Calculated properties

[transition-state theory on r2SCAN+rVV10 (no better than guessing on published processes)] bare molybdenum(110) versus amorphous TiO₂, OH coverage 4.1 nm⁻², initial uptake of Mo(CO)6 with no inhibitor, precursor at 10 Pa (remark: this method missed its lab check on sticking probabilities; first steps on ideal surfaces, not a film's selectivity; one patch of a glass that a learned potential made; this approach missed its lab check on selectivity; uptake on Mo(110) may be too high): base-10 logarithm of the uptake rate on Mo(110) relative to TiO₂ at 150 °C = 11.9, base-10 logarithm of the uptake rate on Mo(110) relative to TiO₂ at 250 °C = 10.5, base-10 logarithm of the uptake rate on Mo(110) relative to TiO₂ at 350 °C = 9.4